Simulation summary

Q: What does hybrid DFT (HSE06) give for He_i^{0} in Ti5TaN6 (C2/m, No. 12) (36-atom cell)?
A: The N(E) within ~0.4 eV of EF is 0.331 states/eV per atom.

Task: estimate the DFT (r2SCAN) result for W_Ti (site 1 of 3) in Ti5Co3 (P4/mmm, No. 123) (1 in 20).
Answer: N(E) within ~0.4 eV of EF 0.780 states/eV per atom, spin polarization near the Fermi level 19.41 % and largest single-site spin moment (m_max) 1.439 μB

Q: What does DFT (PBEsol) give for CaTi2O4-type ferrosoferric oxide (remark: not the ground state; doubtful: the cells may be in different spin or electronic states, so their differences needn't come from the stated change)?
A: The N(E) within ~0.4 eV of EF is 0.935 states/eV per atom, the spin polarization near the Fermi level is -52.98 % and the largest single-site spin moment (m_max) is 3.478 μB.
Measurements on Fe3O4 (Fd-3m) find an ordered moment of 4 μB (powder, for Fe, 298 K, A (tetrahedral) site, room temperature uncertain).

Task: estimate the AM05 result for Au_Rh (6-fold site) in Yb4Rh7Sb6 (Im-3m, No. 229) (1 in 14).
Answer: N(E) within ~0.4 eV of EF 0.390 states/eV per atom

Task: estimate the rev-vdW-DF2 result for ScHf2Al9 (P4/mmm).
Answer: N(E) within ~0.4 eV of EF 0.364 states/eV per atom

Task: estimate the DFT (PBEsol) result for Ba2RhAgN (P4/mmm).
Answer: N(E) within ~0.4 eV of EF 0.394 states/eV per atom, GH 29.52 GPa, isotropic Young's modulus in the Voigt–Reuss–Hill (VRH) scheme 76.67 GPa, stiffness matrix element C11 100.9 GPa, stiffness matrix element C12 22.34 GPa and stiffness matrix element C13 29.51 GPa

Task: estimate the hybrid DFT (HSE06) result for a neutral N vacancy (next to 4 Hf and 2 Sc) in ScHf3N2 (P-3m1) (36-atom cell).
Answer: N(E) within ~0.4 eV of EF 0.492 states/eV per atom

Q: What does r²SCAN+rVV10 give for Te substituting for Se in Cu2InSeS2 (Cc) (1 in 6)?
A: The N(E) within ~0.4 eV of EF is 0.464 states/eV per atom.

Q: What does r²SCAN+D3(BJ)-ATM give for a neutral Ag-on-Pd antisite in LaPdAg2In4 (R-3m) (32-atom cell)?
A: The N(E) within ~0.4 eV of EF is 0.379 states/eV per atom.

Q: What does DFT (r2SCAN) give for B substituting for C in γ-MoC (P-6m2) (1 in 18)?
A: The N(E) within ~0.4 eV of EF is 0.249 states/eV per atom.

Q: What does DFT (LDA) give for Cd_Hf in HfNi2Si2 (I4/mmm, No. 139) (1 in 5)?
A: The N(E) within ~0.4 eV of EF is 0.516 states/eV per atom.

Q: What does optB88-vdW give for Ti2C (dititanium carbide) (I4_1/amd, No. 141)?
A: The N(E) within ~0.4 eV of EF is 0.547 states/eV per atom.

Task: estimate the DFT (PBEsol) result for a neutral Ge-on-Pt antisite (next to 3 Ge, 5 Pt and 2 Si) in Pt6Ge3Si (C2/m) (30-atom cell).
Answer: N(E) within ~0.4 eV of EF 0.340 states/eV per atom

Q: What does DFT (PBEsol) give for La_Y in YNi3Zn2 (Cmmm, No. 65) (1 in 6)?
A: The N(E) within ~0.4 eV of EF is 0.614 states/eV per atom.

Task: estimate the DFT (PBEsol) result for Mg_Nb (5-fold site) in tetragonal Nb4N3 (25% Mg).
Answer: N(E) within ~0.4 eV of EF 0.346 states/eV per atom

Task: estimate the SCAN+rVV10 result for Ge substituting for Ag in Ag (Fm-3m) (1 in 27) (remark: doubtful).
Answer: N(E) within ~0.4 eV of EF 0.266 states/eV per atom

Q: What does r²SCAN+SOC give for V_Au^{0} (site 4 of 4) in Au8Cu3 (C2/m, No. 12) (33-atom cell)?
A: The N(E) within ~0.4 eV of EF is 0.298 states/eV per atom.

Q: What does DFT (PBEsol) give for Au_Cu^{0} (next to 1 Au and 11 Cu) in AuCu4 (Immm, No. 71) (35-atom cell)?
A: The N(E) within ~0.4 eV of EF is 0.294 states/eV per atom.

Q: What does DFT (PBEsol) give for W substituting for Mn (next to 3 Hf, 6 Mn and 3 Ti) in HfTi2Mn8Zn (P3m1) (4.17% W)?
A: The N(E) within ~0.4 eV of EF is 1.124 states/eV per atom.

Q: What does r²SCAN+rVV10 give for Co substituting for Pt in PdPtGe (I-4m2) (25% Co)?
A: The N(E) within ~0.4 eV of EF is 0.361 states/eV per atom.

Q: What does DFT (PBEsol) give for V_Al^{0} (next to 9 Al and 3 Cu) in CoCu2Al3 (P3m1, No. 156) (54-atom cell)?
A: The N(E) within ~0.4 eV of EF is 0.489 states/eV per atom, the spin polarization near the Fermi level is -13.95 %, the total magnetization of the cell is 4.94 μB and the largest single-site spin moment (m_max) is 0.625 μB.

Q: What does r²SCAN+rVV10 give for Sr6PtNi (P-31c, No. 163)?
A: The N(E) within ~0.4 eV of EF is 0.629 states/eV per atom.

Q: What does hybrid DFT (HSE06) give for Pt2B (P63/mmc)?
A: The N(E) within ~0.4 eV of EF is 0.390 states/eV per atom.

Task: estimate the DFT (r2SCAN) result for Hf2Cr3Al (R-3m, No. 166).
Answer: N(E) within ~0.4 eV of EF 1.044 states/eV per atom

Task: estimate the DFT (PBEsol) result for As substituting for Se (next to 1 Nb and 2 Zr) in a sheet of Zr2NbSe6 (1 in 18) (remark: doubtful).
Answer: N(E) within ~0.4 eV of EF 0.337 states/eV per atom

Q: What does r²SCAN+D3(BJ)-ATM+SOC give for CaAu (Cmcm, No. 63)?
A: The N(E) within ~0.4 eV of EF is 0.505 states/eV per atom.

Task: estimate the DFT (PBEsol) result for Ga_Si (site 2 of 4) in HfTi4Mo3Si8 (Pmm2, No. 25) (1 in 16).
Answer: N(E) within ~0.4 eV of EF 0.579 states/eV per atom

Q: What does DFT (LDA) give for YGe (C2/c, No. 15)?
A: The N(E) within ~0.4 eV of EF is 0.616 states/eV per atom.

Task: estimate the hybrid DFT (HSE06) result for Re_Hf in Hf2Ge (I4/mcm, No. 140) (1 in 16).
Answer: N(E) within ~0.4 eV of EF 0.331 states/eV per atom

Task: estimate the DFT (r2SCAN) result for V_C^{0} in Ti8AlC4 (I4/m, No. 87) (26-atom cell).
Answer: N(E) within ~0.4 eV of EF 0.654 states/eV per atom

Task: estimate the DFT (LDA) result for Mg3Sc2Ru (P4/mmm, No. 123).
Answer: N(E) within ~0.4 eV of EF 0.482 states/eV per atom

Task: estimate the DFT (PBEsol) result for Ag_Ta in TiAl3-type TaPd3 (1 in 9).
Answer: N(E) within ~0.4 eV of EF 0.466 states/eV per atom